HSE06 predicts that Rb2KYF6 (P21/c) has a calculated smallest direct gap of 8.68 eV and a calculated Eg^SOC of 8.64 eV. r²SCAN+U shifted to the HSE06 gap predicts that orthorhombic CsTlNiF6 (cesium thallium nickel fluoride) (Imma, no. 74) has a n (E ∥ a, λ = 589 nm) of 1.61, a refractive index n along [010] at λ = 589 nm of 1.57 and a refractive index n in the crystallographic c direction at λ = 589 nm of 1.59. r2SCAN gives SrCaMg4 (F-43m) a principal EFG component Vzz at the Sr site of 0.00 ×10²¹ V/m², a principal EFG component Vzz at the Ca site of 0.00 ×10²¹ V/m², a principal EFG component Vzz at the Mg site of -0.09 ×10²¹ V/m², a η of the EFG at Mg of 0.00, a Mg quadrupolar coupling magnitude of 0.448 MHz and a Mg NQR frequency ν_NQR (highest line) of 0.134 MHz. r2SCAN predicts that tetragonal Hf4NiIr3 intermetallic (I4/mmm, no. 139) has a cell volume per atom of 17.2 Å^3/atom.